WNi3GeSi3 (Pm) | MACE-MPA-0 (machine-learned potential) (remark: doubtful: it relaxed to a cell whose proportions differ from the given one's by over 8%) | volume 13.3 Å^3/atom
8H-ZnS (No. 186), P63mc starting geometry (form 1) | GGA-PBEsol | calculated energy band gap 1.89 eV; vs measured: band gap = 3.83 eV (8H)
rock-salt TiC, (111)-plane biaxial strain: +3% | GGA-PBEsol (remark: doubtful) | mean Fermi velocity ⟨vF⟩ 5.226 10⁵ m/s
hcp Fe (P63/mmc) | TPSS (remark: doubtful) | near-Fermi-level density of states (DOS, window half-width ≈ 0.2 eV) 1.221 states/eV per atom | mean Fermi velocity ⟨vF⟩ 3.642 10⁵ m/s
AlB₂N₃ (No. 8), (001)-plane biaxial strain: +1.2% | rev-vdW-DF2 | hole eff. mass (directional harmonic avg.) 1.085 m0 | strain energy per atom 4.902 meV atom⁻¹ | average in-plane normal stress (+ tensile, − compressive) 7.555 GPa
LaYTa₂O₈ (No. 5) | SevenNet-0 (machine-learned potential) | volume 13.4 Å^3/atom
ordered Mg₀.₅Cd₀.₅Te (No. 115), -2.4% [001] uniaxial strain | GGA-PBE | volume 35.1 Å^3/atom
SrPb₂Zr₃O₉ (No. 38), lattice parameters set to CaPb₂Zr₃O₉ values | HSE06@PBE | calculated direct band gap 4.522 eV
Cu₂GeO₂ (No. 15) | GGA-PBE | enthalpy of formation -0.65 eV atom⁻¹
Ag2HgSiO4 (Pc), +1.6% uniaxial strain along [010] | GGA-PBEsol | a-axis length 5.355 Å | unit cell dimension b 6.280 Å | c 8.463 Å | mass density 7.526 g cm⁻³ | mean NN distance 1.877 Å | shortest bond length from Hg to its first coordination sphere 2.228 Å
hexagonal close-packed Ni, (0001)-plane biaxial strain: +1.5% | PET-OMat-S (machine-learned potential) | strain energy per atom 5.683 meV atom⁻¹ | average in-plane normal stress (+ tensile, − compressive) 5.351 GPa
Na₉Ga₄ (No. 63), +3% biaxial (001) strain at constant perpendicular cell length | r2SCAN+D4 (remark: doubtful) | near-Fermi-level density of states (DOS, window half-width ≈ 0.4 eV) 0.361 states/eV per atom